formula & system & theory & remark & result \\
\hline
the third transition state in the aqueous cleavage of the Si-Si bond of SiH(SiH3)2-SiH3 (a cluster model of silicon) by water (helped by NH3) & 3 further explicit waters, etchant at 1 mol/L, associative path; at this point: H transfer & ωB97M-V/SMD//B3LYP-D4 & - & net atomic charge of the silicon centre from intrinsic atomic orbitals 0.68 e; leaving-silicon IAO charge -0.04 e \\
ferroelectric Pca2_1 Hf$_{0.5}$Zr$_{0.5}$O$_2$(001) film sandwiched between Rh(110) electrodes under short-circuit conditions & 8 cation planes thick, ordered alloy, fcc Rh strained to fit the film, abrupt single-domain model, polarization counted from cubic fluorite, polarized from bottom to top, with one O vacancy in the outermost layer at the bottom interface, one per 79 Å², neutral cell, planes counted from the interface that the polarization points away from & r2SCAN+rVV10 & not checked against measurements & local density of states at the Fermi energy in cation plane 1 0.065 per eV per cation; local density of states at the Fermi energy in cation plane 2 0.0046 per eV per cation; local density of states at the Fermi energy in cation plane 3 0.00026 per eV per cation; local density of states at the Fermi energy in cation plane 4 1.8e-05 per eV per cation; local density of states at the Fermi energy in cation plane 5 3.1e-05 per eV per cation; local density of states at the Fermi energy in cation plane 6 0.00040 per eV per cation \\